First-principles data

SrW2O6 (C2/m, no. 12) / r²SCAN-L / spectral reflectance at 589 nm 20.85 % / refractive index at a wavelength of 589 nm 2.595 / extinction coefficient at 589 nm 0.437 / refractive index at a wavelength of 193 nm 1.670 / extinction coefficient at 193 nm 0.672
AuAgCu6In4 (P3m1, no. 156) / DFT (PBEsol) / spectral reflectance at 589 nm 68.68 % / refractive index at a wavelength of 589 nm 2.283 / extinction coefficient at 589 nm 4.287 / extinction coefficient at 193 nm 1.864
Mg4HgTe5 (R-3m) / MS-PBEl / spectral reflectance at 589 nm 36.70 % / refractive index at a wavelength of 589 nm 3.759 / extinction coefficient at 589 nm 1.052 / refractive index at a wavelength of 193 nm 1.404 / extinction coefficient at 193 nm 2.496
PdNi2B (Cmcm), +1% biaxial strain in the (001) plane / r2SCAN meta-GGA / spectral reflectance at 589 nm 63.52 % / refractive index at a wavelength of 589 nm 2.234 / extinction coefficient at 589 nm 3.747 / refractive index at a wavelength of 193 nm 1.540 / extinction coefficient at 193 nm 1.777